First-principles data

DFT (r2SCAN) predicts that vanadium arsenide (#63) has a mean Bader charge (V) of 1.17 e and a mean Bader charge (As) of -1.17 e.
r2SCAN+U+rVV10 gives Fe$_2$Rb$_2$I$_7$ (#8) a mean Bader charge (Rb) of 0.85 e, a mean Bader charge (Fe) of 1.06 e and a mean Bader charge (I) of -0.55 e.